DFT results

1. rhombohedral Ta5Nb2C7 [R-3m], substitutional vanadium impurity at the tantalum site (site 2 of 3), V doping level: 6.67%: r2SCAN+SOC density of states within about 0.4 eV of the Fermi level 0.335 states/eV per atom
2. monoclinic Ba2SrTaO6 [P21/c]: GGA-PBEsol density of states within about 0.4 eV of the Fermi level 0.984 states/eV per atom
3. monoclinic Nb5W2Mo5 [C2/m], substitutional tantalum impurity at the niobium site (TaNb) (next to 6 Mo, 6 Nb and 2 W), site fraction 1/15: HSEsol density of states within about 0.4 eV of the Fermi level 0.483 states/eV per atom
4. trigonal Nb2CSe2 [P-3m1]: rVV10 density of states within about 0.4 eV of the Fermi level 0.269 states/eV per atom
5. D019 MoCo3, substitutional cadmium impurity at the molybdenum site (CdMo), site fraction 1/6: GGA-PBEsol density of states within about 0.4 eV of the Fermi level 1.142 states/eV per atom, net spin moment of the cell 0.000 μB, largest spin moment on one atom 0.000 μB
6. RuRhZnSn [F-43m], Ga substituting for Zn, 1 in 8: r2SCAN+D3(BJ) density of states within about 0.4 eV of the Fermi level 0.287 states/eV per atom
7. monoclinic Si6CGe5 [Pm]: LDA density of states within about 0.4 eV of the Fermi level 0.076 states/eV per atom
8. triclinic Mo2V2S5Se3 [P1]: HSE06+D3(BJ) (remark: doubtful: a missing or small moment may come from starting with too little spin, or none) density of states within about 0.4 eV of the Fermi level 0.343 states/eV per atom
9. hexagonal SrNb6Sn6 [P6/mmm], neutral antisite strontium on the tin sublattice (SrSn) (site 3 of 3), 26-site supercell: rSCAN density of states within about 0.4 eV of the Fermi level 0.536 states/eV per atom
10. orthorhombic Hf15PdN16 [Fmm2]: r2SCAN-L density of states within about 0.4 eV of the Fermi level 0.286 states/eV per atom
11. Ta2NbVN4 [Pmm2], O substituting for N (next to 1 Nb, 3 Ta and 2 V), 1 in 16: HSE density of states within about 0.4 eV of the Fermi level 0.092 states/eV per atom
12. tetragonal TiNb2Ru6Al3 [I4/mmm]: HSE density of states within about 0.4 eV of the Fermi level 0.373 states/eV per atom